DFT results

When La₂Nb₂O₇ (No. 12) is calculated with MACE-MPA-0 (machine-learned potential), the G_Hill is 17.18 GPa, the aggregate Young's modulus Y (VRH) is 47.84 GPa, the ν (Hill average) is 0.392, the polycrystalline longitudinal sound velocity is 4.503 km/s, the transverse wave speed cT in a polycrystalline solid is 1.898 km/s and the elastic-constant Debye temperature TD is 242.8 K.
When Pd₅Ni₂Sb (No. 139) is calculated with PET-OMat-S (machine-learned potential), the G_Hill is 42.22 GPa, the aggregate Young's modulus Y (VRH) is 116.3 GPa, the elastic modulus C11 is 212.4 GPa, the elastic modulus C12 is 121.3 GPa, the elastic modulus C13 is 144.6 GPa and the elastic modulus C33 is 174.2 GPa.
When Sr₂RuSnO₆ (No. 123) is calculated with SevenNet-l3i5 (machine-learned potential), the G_Hill is 75.00 GPa, the aggregate Young's modulus Y (VRH) is 193.3 GPa, the elastic modulus C11 is 275.1 GPa, the elastic modulus C12 is 92.60 GPa, the elastic modulus C13 is 89.01 GPa and the elastic modulus C33 is 282.2 GPa.
When Hf₂GeAs₃ (No. 115) is calculated with PET-MAD-S 1.6 (machine-learned potential), the G_Hill is 61.44 GPa, the aggregate Young's modulus Y (VRH) is 153.5 GPa, the elastic modulus C11 is 176.8 GPa, the elastic modulus C12 is 72.38 GPa, the elastic modulus C13 is 53.16 GPa and the elastic modulus C33 is 205.6 GPa.
We ran r2SCAN meta-GGA on Li₄NpO₅ (No. 87) and found that its G_Hill is 59.28 GPa, its aggregate Young's modulus Y (VRH) is 146.0 GPa, its elastic modulus C11 is 152.2 GPa, its elastic modulus C12 is 46.96 GPa, its elastic modulus C13 is 56.95 GPa and its elastic modulus C33 is 198.6 GPa.
We ran MACE-MPA-0 (machine-learned potential) on Ga₂SbB₂As₅ (No. 44) and found that its G_Hill is 23.29 GPa, its aggregate Young's modulus Y (VRH) is 61.12 GPa, its ν (Hill average) is 0.312, its polycrystalline longitudinal sound velocity is 3.993 km/s, its transverse wave speed cT in a polycrystalline solid is 2.087 km/s and its elastic-constant Debye temperature TD is 254.3 K.
When La₂NiSb (No. 62) is calculated with PET-OMat-S (machine-learned potential), the G_Hill is 23.56 GPa, the aggregate Young's modulus Y (VRH) is 61.15 GPa, the ν (Hill average) is 0.298, the polycrystalline longitudinal sound velocity is 3.462 km/s, the transverse wave speed cT in a polycrystalline solid is 1.859 km/s and the elastic-constant Debye temperature TD is 203.8 K.
When Co₃Cu₂Ni (No. 12) is calculated with SevenNet-0 (machine-learned potential), the G_Hill is 55.49 GPa, the aggregate Young's modulus Y (VRH) is 151.1 GPa, the ν (Hill average) is 0.361, the polycrystalline longitudinal sound velocity is 5.360 km/s, the transverse wave speed cT in a polycrystalline solid is 2.497 km/s and the elastic-constant Debye temperature TD is 373.3 K.
When NdCN₂F (No. 63) is calculated with SevenNet-0 (machine-learned potential), the G_Hill is 34.26 GPa, the aggregate Young's modulus Y (VRH) is 89.98 GPa, the ν (Hill average) is 0.313, the polycrystalline longitudinal sound velocity is 4.923 km/s, the transverse wave speed cT in a polycrystalline solid is 2.567 km/s and the elastic-constant Debye temperature TD is 363.8 K.
When Tl₂AgSb (No. 38) is calculated with PET-MAD-S 1.6 (machine-learned potential), the G_Hill is 6.92 GPa, the aggregate Young's modulus Y (VRH) is 19.10 GPa, the ν (Hill average) is 0.379, the polycrystalline longitudinal sound velocity is 1.985 km/s, the transverse wave speed cT in a polycrystalline solid is 0.875 km/s and the elastic-constant Debye temperature TD is 95.39 K.
We ran PET-OMat-S (machine-learned potential) on Pb₅Se₄Te (No. 164) and found that its G_Hill is 7.20 GPa, its aggregate Young's modulus Y (VRH) is 20.23 GPa, its energy relative to the P3m1 ordering is -2.311 meV per atom and its ν (Hill average) is 0.404.
We ran MACE-MPA-0 (machine-learned potential) on LiRhSe₂ (No. 166) and found that its G_Hill is 20.31 GPa, its aggregate Young's modulus Y (VRH) is 53.95 GPa, its elastic modulus C11 is 113.8 GPa, its elastic modulus C12 is 53.67 GPa, its elastic modulus C13 is 30.87 GPa and its elastic modulus C33 is 55.20 GPa.